rev-vdW-DF2 gives the reaction Ir(EtCp)(CO)2* → Ir(CO)2* + (EtCp)* on Ir(111) precovered with 1.9 (EtCp) per nm² (1.61 nm² surface supercell) (remark: the barrier may be too high, as the path starts above the reactants' lowest state) an Ir-C separation at the saddle point for the dissociating bond of 2.60 Å, a magnitude of the imaginary frequency at the transition state in the rigid-slab approximation of 182 cm^-1, a net Bader charge of the adsorbate at the transition state of -0.60 e and a ZPE difference between transition state and initial state of -0.06 eV.
rev-vdW-DF2 predicts that the reaction IrCl(CO)3* → IrCl(CO)2* + CO* on Si-terminated IrSi(011) (axes b < a < c) precovered with 19.1 Ir per nm² (1.57 nm² surface supercell) has an Ir-C separation at the saddle point for the dissociating bond of 2.38 Å, a magnitude of the imaginary frequency at the transition state in the rigid-slab approximation of 111 cm^-1, a net Bader charge of the adsorbate at the transition state of -0.35 e and a ZPE difference between transition state and initial state of -0.01 eV.